DFT results

When MoCoB [Pnma] (r2SCAN structure, axes b < a < c) is calculated with DFT-HSE06, the ballistic conductance per area (across the (001) plane) is 0.193 ×10¹⁵ S/m², the ballistic conductance per area (across the (100) plane) is 0.204 ×10¹⁵ S/m², the ballistic conductance per area (across the (010) plane) is 0.256 ×10¹⁵ S/m², the ballistic conductance per area (across the (110) plane) is 0.245 ×10¹⁵ S/m², the ballistic conductance per area (across the (101) plane) is 0.200 ×10¹⁵ S/m² and the ballistic conductance per area (across the (011) plane) is 0.254 ×10¹⁵ S/m².
We ran DFT-PBEsol on L11 PtCu [#166] (r2SCAN structure) and found that its ballistic conductance per area (across the (0001) plane) is 0.513 ×10¹⁵ S/m², its ballistic conductance per area (across the (10-10) plane) is 0.998 ×10¹⁵ S/m², its ballistic conductance per area (across the (11-20) plane) is 1.03 ×10¹⁵ S/m² and its ballistic conductance per area (across the (10-11) plane) is 1.00 ×10¹⁵ S/m².